Calculations on a substitutional Pt impurity at the Ge site in cristobalite-like GeSe2 (space group I-42d) with DFT-HSE06 yield a d_min(Pt–Se), q = +1 of 2.36 Å, a platinum displacement from the lattice site in the +1 charge state of 0.22 Å, a d_min(Pt–Se), q = 0 of 2.37 Å, a platinum displacement from the lattice site in the 0 charge state of 0.39 Å, a d_min(Pt–Se), q = -1 of 2.42 Å and a platinum displacement from the lattice site in the -1 charge state of 0.27 Å.

With DD-r²SCAN, we obtain for a substitutional Ba impurity at the Hf site neighboring a substitutional S impurity at the O site in monoclinic HfO2 (most stable configuration of each charge state) (remark: its two charges lie on unlike sites or axes; not checked against measurements) a (2+/0) transition level above the valence band of 2.70 eV, a d(E_T − E_V)/dp, +2/0 level of 0 meV/GPa and a rate of change with pressure of E_C − E_T for the (+2/0) level of 8 meV/GPa.

Calculations on the band of the bend of CH bonded to two C and Ru (the 4th highest in wavenumber of 5 such; 4 modes per cell) at the reacting site after the step Si-H* + Ru(EtCp)(dmpd) → Si-Ru(EtCp)* + Hdmpd (dmpd = 2,4-dimethylpentadienyl) on Si(100)-(2×1) with the dangling bond of each dimer atom saturated by H (1.2 nm² per periodic cell) with r²SCAN+rVV10 (remark: the product may have lower forms) yield an intensity-weighted centroid of the harmonic frequencies of 872 cm-1 and a harmonic wavenumber after deuteration (H → D) of 680 cm-1.

Calculations on V migration by the vacancy mechanism in Ru2Al3 (space group I4/mmm) (on Al's site, paired with a vacancy of Al) with DFT-r2SCAN (remark: not checked against measurements) yield an E_b(solute–vacancy), with E_b > 0 for attraction of 0.14 eV.

Calculations on the reaction Rh(acac)(cod)* → Rh(cyclo[CH2CH2CHCHCH2CHCHCH])(acac)* + H* on Rh(211) precovered with 4.5 Si per nm² (1.78 nm² cell, acac: acetylacetonate, cod: 1,5-cyclooctadiene) with harmonic transition-state theory on rev-vdW-DF2 (remark: this method missed its lab check on clean surfaces' barriers; may be too fast, as any rise to the separated fragments isn't counted) yield a log10 of the forward rate coefficient in s⁻¹ at 200 °C of 4.7, a log10 of the forward rate coefficient in s⁻¹ at 300 °C of 6.1, a log10 of the forward rate coefficient in s⁻¹ at 400 °C of 7.1 and a log10 of the reaction probability per gas-surface collision at 300 °C of 0.0.

Calculations on a substitutional Al impurity at the Zr site neighboring a substitutional N impurity at the O site in m-ZrO2 (charge state +3, 3-fold coordinated O site, C1 symmetry) with RPBE at r²SCAN's lattice yield a shortest defect bond length d_N-O from a single-k-point calculation in the 72-site supercell of 1.311 Å and an average distance between the defect Al and its 3 neighbouring O atoms in a supercell of 72 lattice sites sampled at a single k-point of 1.851 Å.

With DFT-PBEsol, we obtain for In diffusion along the coincidence interface of Cu(111) with β-Si3N4(0001) (coincidence-site match of 9:1 surface cells, θ = 0°, Si3N4 strain -0.3%, -0.3%) (remark: the same calculation in r2SCAN missed its lab check; an idealized interface) an energy difference between substitutional In and the most stable state of In there of 0.00 eV, an energy of the In–vacancy complex on Cu sites above the most stable In configuration there of 0.30 eV and an energy of interstitial or interstitialcy In above the most favourable In configuration there of 0.64 eV.

With r²SCAN+rVV10, we obtain for a wurtzite-type Ga0.67Sc0.33N(0001) capacitor with Al-terminated IrAl(001) electrodes at zero bias (8 cation layers thick, ordered alloy with zigzag minority-cation chains, CsCl-type IrAl strained to match the film, abrupt interfaces, single domain) (remark: not checked against measurements) a mid-film out-of-plane polarization as a fraction of the bulk value of 105 %.

With DD-PBE0 on HSE06 geometries, we obtain for a substitutional Ca impurity at the Ga site neighboring a substitutional Sn impurity at the Ga site in β-Ga2O3 (charge +1, spin 1/2, on the Ga site with 6 O at a mean 2.00 Å and the Ga site with 6 O at a mean 2.00 Å, about C1 symmetry, nucleus: Sn with 6 O at 2.02 to 2.10 Å, part of the defect, 5.03 Å from the atom with the most spin) (remark: the isotropic part lacks core polarization) an isotropic ¹¹⁹Sn hyperfine coupling constant A_iso of 3.08 MHz and an axial component b of the tin-119 hyperfine tensor (A∥ = A_iso + 2b) of -0.31 MHz.

With ωB97M-V//r²SCAN+rVV10, we obtain for SiHCl3 adsorbate on a clean bixbyite In2O3(111) slab (molecular adsorption, coverage 0.56 nm⁻²) (remark: not checked against measurements; at best metastable, as a reacted form is lower in r2SCAN+rVV10) an E_ads (negative for stable adsorption) of -1.45 eV.

With optB88-vdW//rev-vdW-DF2, we obtain for the reaction MoCp2Cl2* + H* → MoCpCl2* + CpH* on Mo(110) precovered with 11.4 H per nm² (slab cell with a surface area of 1.75 nm²) (remark: the same calculation in rev-vdW-DF2 missed its lab check on clean surfaces' barriers; the clean surface was searched harder than the layer; only an estimate, as no saddle converged; it binds differently on the clean surface; the clean surface's cell may differ in width; the clean surface's value is doubtful) an E_TS(covered) − E_TS(clean), both relative to the gas phase of 0.77 eV.

Calculations on an Al atom (bonded to 4 O at 1.73 to 1.84 Å and 1 F at 2.10 Å; bonded to the added F; 2.8 Å into the amorphous Al2SiO5 from the interface at the Ga face (0001) of GaN) at a Ga dangling bond (backed by three N) with added F (charge 0; 0.2 Å into the GaN from the interface at the Ga face (0001) of GaN) in a stack of Al2SiO5-covered GaN(0001) with r²SCAN ΔSCF on HSE06 geometries (remark: atoms' shifts narrowly missed their lab check; one small model of the interface; the frozen core made Al's shifts 12% off in test molecules) yield an Al 2p chemical shift from the average binding energy in the bulk-like region of the amorphous Al2SiO5 in the absence of the defect of -1.09 eV.

Calculations on the reaction SiH4(g) → SiH3* + H* (dissociative adsorption; SiH3 goes to the N rest atom and H to the In adatom) at an adatom and the nearest rest atom (bare In and bare N) on clean InN(000-1) surface with indium adatoms in a (2×2) arrangement (in-plane supercell area 1.30 nm²) with r²SCAN+rVV10 yield a transition-state Bader charge of the reacting N atom of -1.71 e, a transition-state Bader charge of the reacting In atom of 1.29 e, a transition-state Bader charge of the reacting Si atom of 2.82 e and a transition-state Bader charge of the reacting H atom of -0.66 e.

With G0W0@ωB97X-D3(BJ)//ωB97X-D3(BJ), we obtain for gaseous ScCp (name: (cyclopentadienyl)scandium) (remark: not checked against measurements) an electron binding energy of occupied level 1, numbered downward from the highest with degenerate levels taken together of 5.7 eV, an electron binding energy of occupied level 2, numbered downward from the highest with degenerate levels taken together of 5.9 eV, an electron binding energy of occupied level 3, numbered downward from the highest with degenerate levels taken together of 8.9 eV, an electron binding energy of occupied level 4, numbered downward from the highest with degenerate levels taken together of 13.1 eV, an electron binding energy of occupied level 5, numbered downward from the highest with degenerate levels taken together of 13.3 eV and an electron binding energy of occupied level 6, numbered downward from the highest with degenerate levels taken together of 13.7 eV.

With transition-state theory on r²SCAN+rVV10 with PBEsol's prefactor, we obtain for an isolated Al adatom at the A-type step (square microfacet) of Zr(0001) (remark: this method missed its lab check on barriers; the slab's magnetism may be an artefact; the prefactor is assumed, and may be tenfold off) a frequency per pathway of exchange descent at the step edge at 25 °C of 4.2e+08 s⁻¹, a frequency per pathway of exchange descent at the step edge at 100 °C of 2.6e+09 s⁻¹, a frequency per pathway of exchange descent at the step edge at 250 °C of 2.1e+10 s⁻¹ and a frequency per pathway of exchange descent at the step edge at 400 °C of 6.7e+10 s⁻¹.

With DFT-r2SCAN, we obtain for Al-site Si at the 30° Sb-core Shockley partial in AlSb (space group F-43m) (Burgers vector 1/6⟨112⟩, line along ⟨110⟩, glide plane (111), core structure: glide set, with its core atoms paired along the line, one defect per 17.5 Å of line) (remark: this method missed its lab check in Si; the core shifts or is rebuilt, so it depends on the defects' spacing; includes the potential of a charged line, which depends on the cell) a defect–dislocation interaction energy, attraction counted as positive, Fermi energy 0.14 eV above the valence band edge of 0.06 eV and a defect–dislocation interaction energy, attraction counted as positive, Fermi energy 0.78 eV above the valence band edge of 0.55 eV.

With ωB97M-V/SMD//B3LYP-D4, we obtain for the second transition state in the aqueous cleavage of the Si-C bond of SiF3-C2H5 (a cluster model of a low-k film, as made or after a plasma) by OH⁻ (3 further explicit waters, etchant at 1 mol/L, associative path; at this point: Si-O forms, Si-C breaks and H transfer) a Wiberg bond index of the Si–C bond to the leaving group of 0.36, a q_IAO(central Si) of 1.93 e, an intrinsic atomic orbital (IAO) charge of the departing carbon of -0.71 e and a Wiberg index of the developing Si···O bond of 0.41.

Calculations on HfO2 (orthorhombic, Pca21, polar) with 6.25% of the anions replaced by Se (supercell of Hf32O60Se4, σ_ij = 0 for all components) with r²SCAN+rVV10 yield an average anion off-centering along the polar direction, relative to the fluorite sites of 0.293 Å.

With DFT-HSE06, we obtain for an added S atom (bonded to 1 Si at 2.04 Å; 0.4 Å into the amorphous SiO2 from the Si0.75Ge0.25/SiO2 interface at the channel's upper face) at a Si dangling bond (backed by one Ge, one O and one Si) with added S (charge -1; 0.2 Å into the Si0.75Ge0.25 from the Si0.75Ge0.25/SiO2 interface at the channel's upper face) in a stack of HfO2/SiO2 on s-Si0.75Ge0.25(001) (pseudomorphic to Si) (remark: one small model of the interface; the alloy is an ordered stand-in) a ground-state intrinsic atomic orbital (IAO) charge on the sulfur atom of -0.67 e.

With DFT-r2SCAN, we obtain for an O atom (bonded to 2 In and 1 Ga at 1.93 to 2.13 Å) in amorphous oxide with a metal composition of In:Ga:Zn = 10:1:1 (sample 5, generated by quenching, no defect introduced) (remark: such values missed their lab check; a learned potential made the glass) a C_Q(¹⁷O) of -4.18 MHz and a quadrupolar asymmetry of 0.22.

Calculations on the Rh interstitial in 4H-SiC (space group P63mc) (4H polytype, charge +1, spin 1, about C3v symmetry, nucleus: Si with 4 C at 1.85 to 1.88 Å, 4.0 Å from the atom with the most spin, mean of 3 alike) with DFT-HSE06 (remark: the ground state is unsure; the isotropic part lacks core polarization) yield a ²⁹Si HFC A_xx (principal value of smallest magnitude) of -25.8 MHz, a ²⁹Si hyperfine parameter A_2 (principal values ordered by magnitude) of -25.9 MHz and a ²⁹Si principal hyperfine coupling constant of largest magnitude of -35.9 MHz.

Calculations on gaseous ScEt3 (name: triethylscandium) with B2GP-PLYP-D3(BJ)//ωB97X-D3(BJ) (remark: not checked against measurements) yield a VIE of 7.77 eV, an ionization energy (adiabatic) of 7.09 eV, an adiabatic EA with rearrangement of the anion of 0.37 eV and a vertical detachment energy (VDE) of the structurally rearranged anion of 0.76 eV.

With DFT-HSE06, we obtain for Li on Zn's site next to Li on Zn's site in InGaZnO4 (space group P2/m) (with its cations ordered, net spin 1 μB at charge -1 and 0 μB at charge -2) (remark: the pair isn't bound at some charges; such energies were too low in their lab check) a vertical emission energy for radiative electron capture at charge state -1 of 0.16 eV and a vertical optical transition energy for hole ionization at q = -1 of 2.86 eV.

With harmonic transition-state theory on RPBE//rev-vdW-DF2, we obtain for the SiH3Cl* → SiH3* + Cl* step on Si-terminated t-MoSi2(112) at a C6H6 precoverage of 1.8 nm⁻² (slab cell with a surface area of 1.65 nm²) (remark: the reactant is unbound in this method, so this means little) a log10 of the forward rate coefficient in s⁻¹ at 200 °C of 3.1, a log10 of the forward rate coefficient in s⁻¹ at 300 °C of 4.5 and a log10 of the forward rate coefficient in s⁻¹ at 400 °C of 5.5.